With DFT (r2SCAN), we obtain for N at the coincidence boundary between Ru (0001) and WC-prototype TaN (0001) terminated by Ta (1 solute per 1.01 nm², 16:13 surface unit cell match, twist angle 13.9°, TaN strain 2.2% and 2.2%) (remark: not checked against measurements; an idealized interface, with no sites tried inside the TaN; the host has moments that may be an artifact; the conductor would break within itself first) an energy to move a solute from an interstitial site in bulk Ru to the TaN fracture surface (negative if bound) of -4.85 eV.
Calculations on boron at the Σ7 (0001) twist grain boundary in hexagonal close-packed ruthenium (solute concentration at the boundary of 1 atom/1.33 nm²) with DFT (r2SCAN) (remark: not checked against measurements) yield an energy change on moving the solute from an interstitial site in bulk Ru to its most stable site on either fracture surface of -1.16 eV.
With r²SCAN+rVV10, we obtain for H at the coincidence interface of Ru(0001) with two sheets of graphene (0.82 nm² per solute atom, 13:16 coincidence of surface unit cells, 13.9° in-plane rotation, strain in graphene of -1% and -1%) (remark: not checked against measurements; an idealized interface, with no sites tried inside the graphene) an EFS^seg, bulk Ru interstitial site to Ru fracture surface (negative if bound) of -0.97 eV.
Calculations on carbon at the coincidence-lattice interface of ruthenium (0001) with the titanium-terminated (111) face of TiN (1 solute per 1.01 nm², 16:13 surface unit cell match, twist angle 13.9°, TiN strain 0.3% and 0.3%) with DFT (r2SCAN) (remark: not checked against measurements; an idealized interface, with no sites tried inside the TiN; the conductor would break within itself first) yield an EFS^seg, bulk Ru interstitial site to Ru fracture surface (negative if bound) of -1.76 eV.
Calculations on B-doped Ru(0001)/bcc Ta(110) coincidence interface (area per solute 0.76 nm², surface cell ratio 6:5, relative rotation 19.5°, residual Ta strain 0.2% / -1.8%) with DFT (r2SCAN) (remark: not checked against measurements; an idealized interface, with no sites tried inside the Ta; the conductor would break within itself first) yield an EFS^seg, bulk Ru interstitial site to Ru fracture surface (negative if bound) of -1.13 eV.